hybrid DFT (HSE06) run on diamond cubic elemental silicon, substitutional Pt dopant adjacent to a single vacancy (PtSi–VSi) finished: pair binding energy for Fermi level at the valence band maximum (positive = bound) = 1.90 eV, pair binding energy for Fermi level in the middle of the gap (positive = bound) = 3.72 eV, pair binding energy for neutral defects (positive = bound) = 2.58 eV